Simulation summary

* InAlSe2 (space group I-42d): SevenNet-0 (machine-learned potential) mean atomic volume 29 A^3/atom
* tetragonal In2CuAsSe2 (space group I-4m2, No. 119): PBEsol0 mean atomic volume 25 A^3/atom